| Compound | Space group | Case | Functional | Remark | Electron affinity [eV] | lab value |
|---|---|---|---|---|---|---|
| rhombohedral ordered Sn<sub>0.5</sub>Ge<sub>0.5</sub>S<sub>0.5</sub>Te<sub>0.5</sub> | R3m | (11-20) surface, 8.2 Å slab | PBE | - | 3.94 | - |
| cubic diamond (C) | - | (111) surface, H-terminated 16.4 Å slab | PBEsol | - | 0.83 | - |
| Cl<sub>2</sub>Sr | - | slab model of the (010) surface, thickness: approx. 13 Å | revPBE+D3(BJ) | - | 2.10 | - |
| Janus PtSSe | - | 2D sheet, layer count 3 | LDA | doubtful | 5.66 | - |
| cubic Ba<sub>2</sub>Si | Fm-3m | (111) surface, 9.3 Å slab | r²SCAN | - | 1.61 | - |
| As | - | sheet | LDA | doubtful: the cell's symmetry or starting geometry may have kept it from a lower structure | 4.12 | - |
| 3R-S<sub>2</sub>W | - | 2D sheet, layer count 3 | HSE06@PBE | doubtful | 3.57 | - |
| orthorhombic BaGeO<sub>3</sub> | P2<sub>1</sub>2<sub>1</sub>2<sub>1</sub> | (001) surface, 6.4 Å slab | LAK | - | 1.31 | - |
| CdMgSTe | P3m1 | (11-20) surface, 4.3 Å film | HSE06@PBE | - | 3.15 | - |
| monoclinic Cl<sub>2</sub>NbS<sub>2</sub> | C2/m | 2D sheet, 1L | LDA | - | 4.25 | - |
| GeS<sub>2</sub>Se<sub>4</sub>Sn<sub>2</sub> | - | neutral point defect V<sub>S</sub> (next to 2 Ge and 1 Sn) in a sheet, supercell of 27 atoms | r²SCAN | doubtful | 5.01 | - |
| LaBO3 | - | (010) film, about 8 Å thick, with S for the outermost O | r²SCAN | - | 3.26 | - |
| hexagonal ordered Mg<sub>0.5</sub>Zn<sub>0.5</sub>Se | P6<sub>3</sub>mc | (10-10) surface, 3.6 Å slab | HSE06 | - | 3.10 | - |
| CsCl-type CsI | - | (110) surface, 6.6 Å slab | HSE06@PBE | - | 1.39 | CsI (Pm-3m): electron affinity 0.1 eV |
| In5NAs4 | R3m | (11-20) surface, 8.5 Å film | r²SCAN | - | 4.47 | - |
| wurtzite MgTe | - | (11-20) surface, 4.6 Å slab | LDA | - | 3.04 | - |